Computed values

## rutile SnO2, Cu atom occupying a Sn lattice site (Cu_Sn), charge 0, spin 3/2, about C2v symmetry, nucleus: Sn with 6 O at 2.02 to 2.22 Å, 3.92 Å from the atom with the most spin, mean of 2 alike
DFT-HSE06 results
remark: the ground state is unsure; the isotropic part lacks core polarization
¹¹⁹Sn isotropic hyperfine parameter: 41.5 MHz
¹¹⁹Sn dipolar hyperfine coupling T (A∥ = a_iso + 2T): 1.59 MHz

## monoclinic HfO2, Sn-Ta pair (Sn_Hf–Ta_Hf), charge 0, spin 1/2, about C1 symmetry, nucleus: Sn with 7 O at 2.05 to 2.44 Å, part of the defect and with the most spin
PBEsol on HSE06 geometries results
remark: this charge is never the stable one; the isotropic part lacks core polarization
¹¹⁹Sn isotropic hyperfine parameter: -20958 MHz
¹¹⁹Sn dipolar hyperfine coupling T (A∥ = a_iso + 2T): -46.8 MHz